Simulation summary

When the bond-breaking step H2O* → OH* + hydrogen adatom on molybdenum (110) with a preadsorbed N(CH3)2 density of 4.5 nm⁻² (simulation cell of 1.12 nm² in the surface plane) is calculated with optB88-vdW//rev-vdW-DF2 (remark: the same calculation in rev-vdW-DF2 missed its lab check on clean surfaces' barriers; the layer rearranges into a higher form than its reference, and a lower one may exist; it binds differently on the clean surface), the change in apparent activation energy relative to the clean surface, both measured from the gas phase is 0.37 eV.